| formula | space group | theory | remark | energy of mixing from Co3NiSe8 and Co3NiS8 in the C2/m structure [meV/atom] |
|---|---|---|---|---|
| Co₃NiSe₇S | Cm, #8 | HSE | doubtful: it includes the strain energy of another functional's geometry | 2.303 |